Computed values

crystal	case	functional	remark	log10 of the net turnover frequency in s⁻¹ at 150 °C, neglecting competing reactions	log10 of the net turnover frequency in s⁻¹ at 250 °C, neglecting competing reactions	log10 of the net turnover frequency in s⁻¹ at 350 °C, neglecting competing reactions	log10 of the net turnover frequency in s⁻¹ at 450 °C, neglecting competing reactions
amorphous SiO2 with 4.1 Si-CH3 groups/nm²	reaction HfCp(NMe2)3 → Hf(C5H5)(NMe2)2* + NMe2* (opening one of the surface's Si-O bonds; HfCp(NMe2)3 = (cyclopentadienyl)tris(dimethylamido)hafnium), 1.45 nm² cell, gas at 10 Pa	transition-state theory on ωB97M-V//r²SCAN+rVV10	r2SCAN+rVV10 missed its lab check on sticking probabilities; an unconfirmed saddle; may include the release of crowding strain; one patch of a glass that a learned potential made; the product can fall back, so it assumes a further step that takes 1 s; the slab may have a lower form; with estimated vibrations	-9.6	-10.8	-11.6	-12.2